rhombohedral Y8PtSe3S4 (space group R-3m) by HSE06 → theoretical band gap 0.00 eV